Computed values

Experiment gives ZrSe2 (P-3m1) a density of 5.47 g/cm³ and a = 3.8, c = 6.19 Å (CdI2 type (C6)). Calculations on 1T-zirconium diselenide in P-3m1 with rev-vdW-DF2 yield a density of 5.486 g/cm³, a mean distance to the nearest neighbour of 2.696 Å, a lattice constant a of 3.765 Å, a lattice constant c of 6.142 Å and a mean distance from the Zr site to its 6 nearest neighbours of 2.696 Å. Calculations on BaHg in Pm-3m (+2% biaxial strain in the (001) plane) with r²SCAN (remark: doubtful) yield an energy relative to the unstrained cell of 4.501 meV/atom.